Compound	Space group	Theory	Remark	Energy of mixing from Zr2NiPtGe2 and Hf2NiPtGe2 in the P-4m2 structure [meV/atom]
Hf₄Zr₂Ni₃Pt₃Ge₆	Pmm2	GGA-PBE	doubtful: it includes the strain energy of another functional's geometry	-4.124